DFT results

* AlMgPd in Imma, #74, (110) facet: DFT (r2SCAN) work function 4.17 eV
* Bi2SbSe in R-3m, (11-20) surface: r²SCAN+rVV10 work function 4.07 eV
* RuSc₅ in C2/m, #12, (001) facet: r²SCAN+rVV10 work function 3.25 eV
* BaMg2Au3 in P6/mmm, (11-21) surface: DFT (r2SCAN) work function 3.07 eV